When NbPt8 (I4/mmm) is calculated with DFT (r2SCAN), the energy of formation is -0.42 eV/atom.
When V5SeS3 (Cm) is calculated with MACE-MPA-0 (machine-learned potential), the energy of formation is -0.82 eV/atom.